strontium orthogermanate (010) (Pna2<sub>1</sub>, No. 33)
functional: DFT (r2SCAN)
surface energy σ: 0.9 J/m2

CuCd2GaSe4 (I-42m), (110) surface
functional: r²SCAN+rVV10
surface energy σ: 0.5 J/m2

LiGeSbTe<sub>3</sub> (0001) (P3m1, No. 156)
functional: r²SCAN+rVV10
surface energy σ: 0.4 J/m2

KCu<sub>3</sub>S<sub>2</sub> (20-1) (C2/m, No. 12)
functional: r²SCAN+rVV10
surface energy σ: 0.6 J/m2

Sr<sub>2</sub>PdTl<sub>3</sub> (20-1) (Cm, No. 8)
functional: DFT (r2SCAN)
surface energy σ: 0.5 J/m2

ordered Cd<sub>0.8</sub>Zn<sub>0.2</sub>Te (310) (I-4, No. 82)
functional: DFT (r2SCAN)
surface energy σ: 0.4 J/m2

ordered Cd<sub>0.2</sub>Zn<sub>0.8</sub>S (010) (Cmc2<sub>1</sub>, No. 36)
functional: DFT (r2SCAN)
surface energy σ: 0.5 J/m2

Sc<sub>3</sub>S<sub>2</sub> (01-18) (R-3m, No. 166)
functional: r²SCAN+rVV10
surface energy σ: 1.1 J/m2

Ta<sub>4</sub>V<sub>9</sub> (0001) (R-3m, No. 166)
functional: DFT (r2SCAN)
surface energy σ: 2.8 J/m2

LaLu<sub>7</sub>Bi<sub>8</sub>O<sub>32</sub> (211) (I4, No. 79)
functional: DFT (r2SCAN)
remark: may be polar
surface energy σ: 1.1 J/m2

CuHgInTe<sub>3</sub> (201) (Cm, No. 8)
functional: r²SCAN+rVV10
surface energy σ: 0.5 J/m2

SbO(AsO<sub>4</sub>) (P2<sub>1</sub>2<sub>1</sub>2<sub>1</sub>, No. 19), (010) face
functional: DFT (r2SCAN)
remark: perhaps lowered by a distortion
surface energy σ: 1.0 J/m2

CaLaAuSi₃(110) surface (Fmmm, #69)
functional: DFT (r2SCAN)
surface energy σ: 1.0 J/m2

Sr<sub>2</sub>GaSnN (001) (P2<sub>1</sub>/m, No. 11)
functional: DFT (r2SCAN)
surface energy σ: 0.6 J/m2

Sc<sub>2</sub>Ti<sub>3</sub>Si<sub>4</sub> (30-2) (P2<sub>1</sub>/c, No. 14)
functional: r²SCAN+rVV10
surface energy σ: 2.2 J/m2

W<sub>4</sub>B<sub>3</sub> (20-1) (C2/m, No. 12)
functional: DFT (r2SCAN)
surface energy σ: 2.9 J/m2

MgInGaTe<sub>4</sub> (101) (I-4, No. 82)
functional: r²SCAN+rVV10
surface energy σ: 0.5 J/m2

zinc gallium sulfide (101) (P-42m, No. 111), another cut
functional: DFT (r2SCAN)
remark: may be polar
surface energy σ: 0.8 J/m2

Y2AuZn16 (R3m), (12-32) surface
functional: DFT (r2SCAN)
surface energy σ: 1.3 J/m2

La<sub>3</sub>MgN (111) (Pm-3m, No. 221)
functional: DFT-PBEsol
surface energy σ: 0.9 J/m2

HfTi<sub>3</sub>N (22-1) (C2/m, No. 12)
functional: DFT (r2SCAN)
surface energy σ: 2.1 J/m2

TaNi2Ru (P4/mmm), (221) surface
functional: DFT (r2SCAN)
surface energy σ: 2.9 J/m2

CrTa<sub>11</sub>N<sub>12</sub> (10-1) (C2, No. 5)
functional: DFT (r2SCAN)
surface energy σ: 2.9 J/m2

Hf<sub>15</sub>WO<sub>32</sub> (010) (Cm, No. 8)
functional: DFT (r2SCAN)
surface energy σ: 1.4 J/m2